First-principles data

zinc-blende ZnO (biaxially strained by -3% in the (111) plane, cell otherwise fixed) was studied in DFT-PBEsol, where its avg. NN distance rNN equals 1.927 Å, its d_min(O–first shell) equals 1.927 Å and its maximum first-shell O–neighbour separation r_max equals 1.933 Å.
Within PET-OMat-S (machine-learned potential), Al3Ag (No. 139) is found to have an atomic volume of 17.0 Å³ per atom.
Within DFT-PBEsol, TiSiC2 (R3m) (+1.5% biaxial strain in the (0001) plane) is found to have a bulk modulus of 174 GPa.
alpha-NiS (No. 194) was studied in DFT-PBE, where its ab-plane ρ × λ equals 15.40 10⁻¹⁶ Ω m² and its bulk resistivity × MFP, c direction equals 7.374 10⁻¹⁶ Ω m².